Computed values

PET-OMat-S (machine-learned potential) run on Mn2 Mo1 N1 in No. 166 (remark: not the ground state) finished: lowest zone-center optical phonon frequency (negative if imaginary) = 71.78 cm-1
WC run on CrInF6 in R-3 finished: lowest zone-center optical phonon frequency (negative if imaginary) = 122.5 cm-1
rev-vdW-DF2 run on Hf1 Po1 in No. 194 finished: lowest zone-center optical phonon frequency (negative if imaginary) = 70.08 cm-1
PET-OMAD-S (machine-learned potential) run on Al5 As2 N2 Sb1 in No. 160 finished: lowest zone-center optical phonon frequency (negative if imaginary) = 42.59 cm-1
rVV10 run on C18H4F4N4Te4 in No. 2 finished: lowest zone-center optical phonon frequency (negative if imaginary) = 27.57 cm-1
DFT (PBEsol) run on Al2 Cu1 Rh3 in No. 156 finished: lowest zone-center optical phonon frequency (negative if imaginary) = 63.04 cm-1
MACE-MPA-0 (machine-learned potential) run on Fe5 Ga7 in No. 107 finished: lowest zone-center optical phonon frequency (negative if imaginary) = 56.51 cm-1
HSE06 hybrid DFT run on Ag5 Au3 in No. 10 finished: lowest zone-center optical phonon frequency (negative if imaginary) = 55.88 cm-1
r2SCAN meta-GGA run on LiZrRhSi in F-43m finished: lowest zone-center optical phonon frequency (negative if imaginary) = 206.3 cm-1
rVV10 run on Cu2 Te3 in No. 166 finished: lowest zone-center optical phonon frequency (negative if imaginary) = -30.21 cm-1
r2SCAN meta-GGA run on Fe5 Hf1 in No. 216 finished: lowest zone-center optical phonon frequency (negative if imaginary) = 162.9 cm-1
HSE12s run on Cr1 Mo2 N4 Ta1 in No. 164 finished: lowest zone-center optical phonon frequency (negative if imaginary) = 127.8 cm-1
EAM (force field) run on Ag1 Pt7 in No. 166 finished: lowest zone-center optical phonon frequency (negative if imaginary) = 24.93 cm-1
EAM (force field) run on Ta5 Ti2 in No. 139 finished: lowest zone-center optical phonon frequency (negative if imaginary) = 62.31 cm-1
r²SCAN+D3(BJ) run on C3H5N3O4 in Cc, at 6 GPa finished: lowest zone-center optical phonon frequency (negative if imaginary) = 80.96 cm-1
MACE-MPA-0 (machine-learned potential) run on Al4 Co2 Pt1 in No. 166 finished: lowest zone-center optical phonon frequency (negative if imaginary) = 129.3 cm-1